monoclinic SnGe2Te3 (Cm, no. 8), C_Ge (site 4 of 4), on 1 of 12 sublattice sites; DFT-HSE06 (remark: doubtful: it includes the strain energy of another functional's geometry); energy of substitution: 4.44 eV
triclinic SrZrP2O8 (P-1, no. 2), H_O (site 7 of 8), on 1 of 32 sublattice sites; DFT-PBEsol; energy of substitution: 6.07 eV